DFT results

When orthorhombic ScTiIr2 (space group Cmmm, orthorhombic) (on the lattice of ScHfIr2) is calculated with WC, the density of states within about 0.2 eV of the Fermi level is 0.686 states/eV per atom and the mean Fermi velocity is 3.957 10⁵ m/s.
We ran vdW-DF-cx on tetragonal Ti5MoCo4 (space group P4/mmm, tetragonal) (-1.5% biaxial strain in the (110) plane) and found that its density of states within about 0.2 eV of the Fermi level is 0.990 states/eV per atom.
We ran r2SCAN+D3(BJ) on Hf2PtTe6 (space group P-3m1) and found that its density of states within about 0.2 eV of the Fermi level is 0.205 states/eV per atom.
When Y3OsZn2 (space group P4/mmm) is calculated with DFT (r2SCAN), the density of states within about 0.2 eV of the Fermi level is 0.714 states/eV per atom, the shear modulus (Hill average) is 40.91 GPa, the Young's modulus (Hill average) is 105.0 GPa, the elastic constant C11 is 137.2 GPa, the elastic constant C12 is 61.96 GPa and the elastic constant C13 is 59.06 GPa.
We ran AM05+SOC on cubic Nb3Rh (space group Fm-3m, cubic) and found that its density of states within about 0.2 eV of the Fermi level is 0.674 states/eV per atom.
We ran LDA+U on orthorhombic Sr2AgMg (space group Amm2, orthorhombic) and found that its density of states within about 0.2 eV of the Fermi level is 0.708 states/eV per atom and its mean Fermi velocity is 4.211 10⁵ m/s.
When HfZrZnIn (space group I4/mmm) (at 15 GPa) is calculated with r2SCAN+SOC, the density of states within about 0.2 eV of the Fermi level is 0.703 states/eV per atom.
We ran hybrid DFT (HSE06) on Pt2CdGa (space group P4/mmm) and found that its density of states within about 0.2 eV of the Fermi level is 0.213 states/eV per atom, its mean Fermi velocity is 9.586 10⁵ m/s, its shear modulus (Hill average) is 46.50 GPa, its Young's modulus (Hill average) is 127.6 GPa, its elastic constant C11 is 236.3 GPa and its elastic constant C12 is 105.2 GPa.
When orthorhombic Lu2Mn3NiSn4 (space group C222, orthorhombic) (on the lattice of Lu2Mn3NiGe4) is calculated with DFT-PBEsol, the density of states within about 0.2 eV of the Fermi level is 0.506 states/eV per atom, the spin polarisation near the Fermi level is 9.14 % and the largest spin moment on one atom is 1.984 μB.
When trigonal LaAlSn2 (space group P-3m1, trigonal) is calculated with hybrid DFT (HSE06), the density of states within about 0.2 eV of the Fermi level is 0.327 states/eV per atom.
We ran hybrid DFT (HSE06) on RhPdAs (space group P4/nmm) and found that its density of states within about 0.2 eV of the Fermi level is 0.118 states/eV per atom, its shear modulus (Hill average) is 54.87 GPa, its Young's modulus (Hill average) is 148.8 GPa, its elastic constant C11 is 231.3 GPa, its elastic constant C12 is 130.8 GPa and its elastic constant C13 is 127.0 GPa.
When orthorhombic W2MoSi6 (space group Fmmm, orthorhombic) is calculated with DFT (r2SCAN), the density of states within about 0.2 eV of the Fermi level is 0.067 states/eV per atom.
When orthorhombic Hf3ZrCN3 (space group Pmmm, orthorhombic) is calculated with DFT (LDA), the density of states within about 0.2 eV of the Fermi level is 0.293 states/eV per atom.
We ran DFT (LDA) on Sc2AsSe (space group P4/mmm) and found that its density of states within about 0.2 eV of the Fermi level is 0.382 states/eV per atom, its mean Fermi velocity is 6.368 10⁵ m/s, its shear modulus (Hill average) is 62.76 GPa, its Young's modulus (Hill average) is 155.7 GPa, its elastic constant C11 is 177.2 GPa and its elastic constant C12 is 93.44 GPa.
When tetragonal Mn2GaSi (space group P4/mmm, tetragonal) (on the lattice of Mn2AlSi) is calculated with DFT-PBEsol, the density of states within about 0.2 eV of the Fermi level is 0.930 states/eV per atom, the mean Fermi velocity is 2.861 10⁵ m/s, the spin polarisation near the Fermi level is -73.18 % and the largest spin moment on one atom is 1.258 μB.
When hexagonal Ti4AlC2S (space group P-6m2, hexagonal) is calculated with WC, the density of states within about 0.2 eV of the Fermi level is 0.291 states/eV per atom.
We ran optB88-vdW on tetragonal BaAgGe3 (space group I4mm, tetragonal) and found that its density of states within about 0.2 eV of the Fermi level is 0.280 states/eV per atom.
When Ti2Rh (space group I4/mmm) is calculated with rMS-RPBEl, the density of states within about 0.2 eV of the Fermi level is 0.442 states/eV per atom and the mean Fermi velocity is 4.196 10⁵ m/s.
When tetragonal MoGe (space group P4/nmm, tetragonal) is calculated with DFT (r2SCAN), the density of states within about 0.2 eV of the Fermi level is 0.279 states/eV per atom, the mean Fermi velocity is 4.750 10⁵ m/s, the shear modulus (Hill average) is 129.4 GPa, the Young's modulus (Hill average) is 319.0 GPa, the elastic constant C11 is 318.3 GPa and the elastic constant C12 is 144.0 GPa.
We ran optPBE-vdW on trigonal Ta2WTi2C5 (space group P3m1, trigonal) and found that its density of states within about 0.2 eV of the Fermi level is 0.601 states/eV per atom.
We ran DFT-PBEsol on monoclinic Al2BiSbTe4 (space group P2/m, monoclinic) and found that its density of states within about 0.2 eV of the Fermi level is 0.483 states/eV per atom, its shear modulus (Hill average) is 17.86 GPa, its Young's modulus (Hill average) is 48.40 GPa, its Poisson's ratio (Hill average) is 0.355, its longitudinal speed of sound in a polycrystal is 3.406 km/s and its transverse speed of sound in a polycrystal is 1.615 km/s.
When tetragonal ZrAu4Zn3 (space group P4/mmm, tetragonal) is calculated with DFT-PBEsol, the density of states within about 0.2 eV of the Fermi level is 0.491 states/eV per atom, the shear modulus (Hill average) is 26.08 GPa, the Young's modulus (Hill average) is 73.67 GPa, the elastic constant C11 is 187.2 GPa, the elastic constant C12 is 91.27 GPa and the elastic constant C13 is 138.4 GPa.
We ran DFT (r2SCAN) on orthorhombic La2PdSi3 (space group Pmm2, orthorhombic) (+1% biaxial strain in the (001) plane) and found that its density of states within about 0.2 eV of the Fermi level is 0.382 states/eV per atom, its energy relative to the unstrained cell is 2.307 meV/atom and its mean in-plane stress, positive in tension is 1.658 GPa.
When hexagonal NbZrCGe (space group P-6m2, hexagonal) is calculated with rev-vdW-DF2, the density of states within about 0.2 eV of the Fermi level is 0.576 states/eV per atom.
When cubic FeNbF6 (space group Fm-3m, cubic) is calculated with DFT (LDA), the density of states within about 0.2 eV of the Fermi level is 0.579 states/eV per atom, the spin polarisation near the Fermi level is -100 % and the largest spin moment on one atom is 3.515 μB.
When tetragonal Ni2CuAl (space group I4/mmm, tetragonal) is calculated with mBEEF, the density of states within about 0.2 eV of the Fermi level is 0.307 states/eV per atom and the mean Fermi velocity is 7.063 10⁵ m/s.
We ran hybrid DFT (HSE06) on tetragonal Ta2WTi2 (space group I4mm, tetragonal) and found that its density of states within about 0.2 eV of the Fermi level is 1.341 states/eV per atom.
When LaGa2 (space group I41/amd) is calculated with AM05, the density of states within about 0.2 eV of the Fermi level is 0.725 states/eV per atom.
When tetragonal YPd2P2 (space group P4/mmm, tetragonal) is calculated with r2SCAN-L, the density of states within about 0.2 eV of the Fermi level is 0.430 states/eV per atom.
We ran r2SCAN+D3(BJ)-ATM+SOC on Bi2Te3-type diindium tritelluride (+3% uniaxial strain along [11-20]) and found that its density of states within about 0.2 eV of the Fermi level is 0.249 states/eV per atom.
We ran DFT (LDA) on tetragonal Nb3IrPd2 (space group P4/mmm, tetragonal) and found that its density of states within about 0.2 eV of the Fermi level is 0.756 states/eV per atom.
We ran hybrid DFT (HSE06) on cubic Nb2CrMn (space group Fm-3m, cubic) (+1% uniaxial strain along [001]) and found that its density of states within about 0.2 eV of the Fermi level is 0.699 states/eV per atom, its mean Fermi velocity is 4.825 10⁵ m/s, its energy relative to the unstrained cell is 1.577 meV/atom and its uniaxial stress, positive in tension is 3.728 GPa.